{"compound": "IrBa2O6", "space_group": "Fm-3m", "method": "GGA-PBEsol", "Poisson's ratio (Hill average)": 0.334, "longitudinal speed of sound in a polycrystal [km/s]": 3.715, "transverse speed of sound in a polycrystal [km/s]": 1.854, "elastic Debye temperature [K]": 253.1}
{"compound": "Zn2Be2S3Te", "space_group": "Amm2", "system": "under 4 GPa", "method": "PET-OMat-S (machine-learned potential)", "volume [Å³ per atom]": 18.3}
{"compound": "Be4CdS4Se", "space_group": "R3m", "method": "r²SCAN", "calculated band gap [eV]": 1.30}
{"compound": "RuSi", "space_group": "Immm", "method": "PBEsol+DMFT", "largest lasting moment of a d shell in the paramagnet [μB]": 0.093, "largest instantaneous moment of a d shell [μB]": 1.433, "mass enhancement of the quasiparticles": 1.165}
{"compound": "PtSnS2TeSe", "space_group": "C2/m", "system": "-1.2% strain applied along the [010] axis", "method": "r²SCAN+D3(BJ)", "energy relative to the unstrained cell [meV/atom]": 1.128, "uniaxial stress, positive in tension [GPa]": -1.247}
{"compound": "Sr2Sb5As", "space_group": "Cm", "method": "SevenNet-l3i5 (machine-learned potential)", "formation energy [eV per atom]": -0.44}
{"compound": "CaCo2O6", "space_group": "P-31m", "method": "DFT-LDA", "magnetic moment [μB per atom]": 0.44}
{"compound": "Sr3SSe2", "space_group": "P-3m1", "system": "-0.5% uniaxial strain along [1-100]", "method": "LAK", "volume [Å³ per atom]": 30.3}
{"compound": "alpha-As2Te3", "space_group": "C2/m", "system": "+1% biaxial strain in the (001) plane", "method": "rVV10", "energy relative to the unstrained cell [meV/atom]": 1.028, "mean in-plane stress, positive in tension [GPa]": 0.533}
{"compound": "BaW2O6", "space_group": "C2/m", "method": "HISS+SOC", "calculated band gap [eV]": 3.00}
{"compound": "KAgSbCl6", "space_group": "C2", "method": "r²SCAN", "volume [Å³ per atom]": 30.6}
{"compound": "Ti2NbMo5", "space_group": "C2/m", "method": "MACE-MPA-0 (machine-learned potential)", "remark": "without LO-TO splitting", "highest zone-center phonon [cm⁻¹]": 279}
{"compound": "HfGeO4", "space_group": "Pmn21", "method": "AM05", "hole mass (harmonic mean over directions) [m_e]": 1.837}
{"compound": "AlRu2Sc2", "space_group": "Immm", "method": "WC", "calculated band gap [eV]": 0.00}
{"compound": "fcc Cu", "system": "applied [001]–[110] shear of +1.8%", "method": "rSCAN", "calculated band gap [eV]": 0.00, "observed": "unstrained Cu (Fm-3m): band gap 0 eV (a metal, no gap)"}
{"compound": "LaIrIn5", "space_group": "P4/mmm", "method": "r²SCAN", "density of states within about 0.2 eV of the Fermi level [states/eV per atom]": 0.314}